Simulation summary

| Crystal | Case | Method | Remark | Result |
|---|---|---|---|---|
| OH-terminated SiO2(101) (α-cristobalite, single silanols, 4.9 OH nm⁻²) | etch step (*O)3SiCl + H2O(g) → (*O)2SiCl(OH) + *OH (H2O breaking the Si-O back bond), 1.63 nm² surface cell | r2SCAN+rVV10 | - | change in zero-point energy upon adsorption, before reaction 0.11 eV |
| amorphous Si3N4 surface bearing 4.3 fluorine atoms and 4.3 NH groups per square nanometer | etch step (*N)3SiF + FNO(g) → (*N)2SiF2 + *N(NO) (FNO breaking the Si-N back bond), at the Si atom initially bonded to one F (1.58 Å) and three N (1.73, 1.77, 1.80 Å), 1.77 Å bond cleaved, 1.16 nm² surface cell | r2SCAN+rVV10 | one patch of a glass that a learned potential made; one site of one small amorphous model; the surface is metastable, as it has a lower form | change in zero-point energy upon adsorption, before reaction 0.03 eV |
| LaF3(0001) | ligand transfer F* + Al(CH3)2(OCH3) → OCH3* + AlF(CH3)2, which hands OCH3 to a top La atom (originally bonded to 9 F), 1.33 nm² surface cell | r2SCAN+rVV10 | - | ZPVE correction to the adsorption energy before reaction 0.06 eV |
| Si(100)-(2×1):F with one F per dimer atom | etch step (*Si)SiF3 + Br2(g) → *SiBr + SiBrF3(g) (Br2 breaking the last Si-Si back bond; once the site has reacted with 2 F2), 1.18 nm² surface cell | r2SCAN+rVV10 | - | change in zero-point energy upon adsorption, before reaction 0.01 eV |
| Cu2O(111) (clean surface) | etch step SF4(g) → F (on 1 Cu) + SF3 (on 1 O), with the surface's Cu-Cu, Cu-Cu, Cu-Cu, Cu-Cu and Cu-Cu formed, and Cu-Cu, Cu-Cu, Cu-Cu, Cu-Cu and Cu-Cu parted (SF4 breaking its S-F bond), 1.24 nm² surface cell | r2SCAN+rVV10 | the reference surface relaxed to a lower form; the surface is metastable, as it has a lower form | change in zero-point energy upon adsorption, before reaction 0 eV; ZPE correction to the reaction energy (separated reactants → product) 0.00 eV |